## Na₂NiO₂ (sodium nickel oxide) in Immm
GGA-PBE results
remark: doubtful
static εr: 8.9

## Ba₂SrTi₃O₉ (barium strontium titanium oxide) in Cmmm, uniaxially strained by -0.8% along [100]
rigid-ion Morse (force field) results
strain energy Es: 0.616 meV/atom
uniaxial stress (+ tensile, − compressive): -1.980 GPa

## fluorite-type AuIn₂
PET-MAD-S 1.6 (machine-learned potential) results
bulk modulus: 63 GPa

## B1 indium nitride
GGA-PBE results
polycrystalline shear wave velocity: 3.424 km/s
Debye temperature ΘD from the average sound velocity: 478.4 K
experimental value: InN (P63mc): Debye temperature = 660 K (298 K)

## HfZrTi₂O₈ (hafnium zirconium titanium oxide) in Pm
GGA-PBEsol results
remark: doubtful
electron effective mass m*: 2.77 m0

## WTiMoS₆ (tungsten titanium molybdenum sulfide), 2D sheet, -0.5% in-plane uniaxial strain perpendicular to the shortest lattice vector
GGA-PBE results
strain energy Es: 0.294 meV/atom
uniaxial stress (tension positive): -0.558 N/m

## intermetallic PdAgAuIn in P3m1
GGA-PBE results
calculated density: 11.76 g/cm3
average nearest-neighbor distance: 2.813 Å
a-axis lattice constant: 3.101 Å
unit cell dimension c: 8.920 Å
mean Au-site bond distance (CN = 12): 3.010 Å

## ScPtSb (scandium platinum antimonide) in F4̄3m, in the YPtSb lattice
CHGNet 0.3.0 (machine-learned potential) results
remark: without LO-TO splitting
highest-frequency Γ mode without LO–TO splitting: 101 cm^-1

## Ta₂NbN₃ (tantalum niobium nitride) in P3, uniaxially strained by -0.8% along [112̄0]
SevenNet-0 (machine-learned potential) results
strain energy Es: 0.376 meV/atom
uniaxial stress (+ tensile, − compressive): -1.257 GPa

## Cd6Se5Te in Cm
MACE-MPA-0 (machine-learned potential) results
Hill-averaged shear modulus GH: 13.22 GPa
VRH Young's modulus: 35.56 GPa
Poisson's ratio from the Hill-averaged bulk and shear moduli: 0.345
isotropic aggregate VP: 3.250 km/s
polycrystalline shear wave velocity: 1.581 km/s
Debye temperature ΘD from the average sound velocity: 167.8 K

## Zr₂Nb₃N₅ (zirconium niobium nitride) in I4/mmm
GGA-PBEsol results
density of electronic states g(E) within roughly 0.2 eV on either side of the Fermi level: 0.407 states/eV per atom

## half-Heusler ZrCoBi, -1.5% [001] uniaxial strain, lateral dimensions fixed
GW (G0W0@PBEsol) results
computed Eg (direct): 1.850 eV